DFT results

HSE06 gives NiHfO3 (R3c) a formation energy of -2.7 eV per atom. r²SCAN predicts that LaPd5CuSn (P4/mmm) has a formation energy of -0.6 eV per atom.